Ba2Mg4Bi3Sb in P3m1 | HSE06 | enthalpy of formation -0.81 eV per atom
H$_{3}$CO–Si–Si(NH)–F surface dimer | PBE | strain plus steric repulsion energy 1.02 eV per dimer
AlO(OH) in Pmn21 | r2SCAN+rVV10 | calculated density 3.56 g/cc | E$_{hull}$ (compound itself excluded from the hull) 22 meV/atom | atomization energy per atom 5.47 eV per atom [lab value: density 3.533 g/cm³ (δ)]
TiBH in R$\bar{3}$m | PBEsol | enthalpy of formation -0.85 eV per atom
MgTa$_{2}$O$_{6}$ in P$\bar{3}$1m | r2SCAN | enthalpy of formation -3.05 eV per atom
chalcopyrite-type LiPN$_{2}$, (110) facet | r2SCAN | surface energy γ 2.08 J m⁻²
zinc-blende ZnS in F-43m | HSE06 | calculated E$_{g}$ (direct) 3.43 eV [lab value: band gap 3.7 eV (sphalerite, 0 K)]
NbPdSi in Pnma | r2SCAN | calculated density 8.36 g/cc | E$_{hull}$ (compound itself excluded from the hull) -19 meV/atom | atomization energy per atom 5.78 eV per atom | density of states at the Fermi level 0.55 per eV per atom
Na$_{2}$Lu$_{8}$Au$_{9}$ in I4/mmm, (001) facet | r2SCAN+rVV10 | electron work function 2.70 eV
LuInI$_{4}$ in C2/m | HSE06 | calculated E$_{g}$ (direct) 2.27 eV
Nb Σ5(310) GB + 2C | PBE | grain boundary formation energy 0.210 J m⁻² | ΔE$_{seg}$ -1.10 eV per solute | Rice–Wang embrittling potency -0.933 eV per solute
SrEuF4 in P4/mmm | r2SCAN | enthalpy of formation -4.16 eV per atom